First-principles data

| crystal | symmetry | case | functional | electronic density of states near the Fermi level (within about 0.4 eV) [states/eV per atom] | spin polarisation in the vicinity of the Fermi level [%] | maximum site-projected spin moment [Bohr magnetons] | ΔE vs. the undeformed cell [meV atom⁻¹] | σ (uniaxial, tension positive) [GPa] |
|---|---|---|---|---|---|---|---|---|
| Cs₄CrGeBr₁₂ | R3̄m, rhombohedral | +3% uniaxial strain along [0001], other dimensions held | DFT (PBEsol) | 0.792 | 29.11 | 2.162 | 1.759 | 0.533 |